First-principles data

At the CAM-B3LYP level, Cd₅Se₂Te₄Zn in P3m1 shows a computed band gap Eg of 3.60 eV.

According to r2SCAN, AuRhSr₄ in Pmmn (2/2 SL) has a formation energy per atom of -0.38 eV/atom.